Computed values

compound & symmetry & system & theory & remark & result \\
\hline
the reaction Cu(hfac)(vtms)(g) + 11/6 [AlH(CH3)2]3(g) → CuAl2(s) + AlH2(hfac)(g) + 5/2 Al(CH3)3(g) + vtms(g) + 7/2 CH4(g) & - & hfac: hexafluoroacetylacetonate, vtms: vinyltrimethylsilane, SiC5H12 & r2SCAN+rVV10//rev-vdW-DF2 & this method missed its lab check, putting depositions too far uphill & electronic contribution to the reaction energy -1.43 eV; Gibbs reaction energy at 200 °C, all gases at 1 bar each -4.74 eV; Gibbs reaction energy at 300 °C, all gases at 1 bar each -5.42 eV; Gibbs reaction energy at 400 °C, all gases at 1 bar each -6.08 eV \\
polar orthorhombic (Pca21) HfO$_2$ with Al on 12.5% of the cation sites and compensating vacancies on 3.12% of the O sites & - & (001) thin film, in-plane biaxial strain -2%, one Hf$_{28}$Al$_4$O$_{62}$ quasirandom supercell, homogeneous ferroelectric switching along the Pbcm path in which O²⁻ penetrates the cation planes & r2SCAN+rVV10 & not checked against measurements; a more distorted form of the stress-free polar phase is lower & energy barrier to polarisation reversal, ΔE$_b$ 158.1 meV per formula unit; energy difference between the reversed and initial states at fixed dopant positions 10.2 meV per formula unit; ½ΔP on switching, c-axis component 82.9 μC/cm2 \\
hydroxylated α-cristobalite SiO$_2$(101) (single silanols, 4.9 OH/nm²) & - & band of the bend of OH bonded to Si (mixed with the Si-O stretch of O bonded to Hf and Si; the higher in wavenumber of 2 such; one mode per cell) at the reacting site before the step O-Hf(C5H5)(OH)2* + H2O → O-Hf(OH)3* + CpH (earlier: HfCp(NMe2)3 binds at O-H and loses NMe2 as HNMe2, then H2O replaces the grafted group's NMe2 with OH, releasing HNMe2 (twice)), supercell cross-section 1.6 nm² & GGA-PBEsol & not checked against measurements & I$_{IR}$ per cell (E ⊥ surface) 65 km/mol \\
nickel monoaluminide & Pm$\bar{3}$m & N at a vacancy of Ni near Ni on Al's site & r2SCAN + defect scattering theory & not checked against measurements & residual resistivity per atomic percent in the dilute limit 17.5 μΩ cm per at.% \\
amorphous Ga-Zn oxide (Ga:Zn = 5:1) & - & O atom (bonded to 3 Ga; 2.68 Å from the defect) at an O vacancy (charge 0; the missing O was bonded to 3 Ga; nearest metals Ga at 1.3 Å, Ga at 1.4 Å, Ga at 3.0 Å, Ga at 3.2 Å and Ga at 3.5 Å) & r2SCAN meta-GGA & such values missed their lab check; a learned potential made the glass; includes a lasting rearrangement of the glass & oxygen-17 quadrupolar coupling C_Q 6.11 MHz; EFG asymmetry parameter η 0.31 \\
amorphous oxide with a metal composition of In:Ga:Zn = 2:3:1 & - & Ga atom (bonded to 5 O; 3.91 Å from the defect) (the higher in coupling of 2 such) at an O vacancy holding two H (charge +2; as one H on metal and a hydroxyl; the missing O was bonded to 1 In and 2 Ga; nearest metals Ga at 1.9 Å, In at 2.1 Å, Ga at 2.5 Å, In at 3.1 Å and Ga at 3.5 Å) & r2SCAN meta-GGA & such values missed their lab check; a learned potential made the glass & ⁷¹Ga C_Q 18.5 MHz; EFG asymmetry parameter η 0.24 \\
Ni(EtCp)2 adsorbed on Ni/Si-terminated NiSi(111) precovered with 7.8 Ni per nm² & - & 1.54 nm² cell & rev-vdW-DF2 & this method missed its lab check on clean surfaces; an adsorbate's ring lies on the surface, and has nearly left its metal; it binds differently on the clean surface & adsorption energy difference from the bare surface (positive if weaker) -0.53 eV \\
sigma-5 (310)[001] symmetric tilt grain boundary in fcc Ir with Cr impurity & - & replacing the least crowded iridium atom, one solute atom for every 0.94 nm² & r2SCAN meta-GGA & this method missed its lab check & energy of the segregated solute minus that of the solute on a substitutional site in bulk Ir 0.10 eV \\